DFT results

We ran GGA-PBE on an oxygen-for-fluorine substitution (O_F) (5-fold site) in AgCsF3 perovskite (I4/mcm) (8.33% O) and found that its cell parameter a is 6.363 Å, its lattice constant c is 9.397 Å, its d_avg (doped site to nearest atom) is 2.036 Å and its relative change in volume per atom is 0.703 %.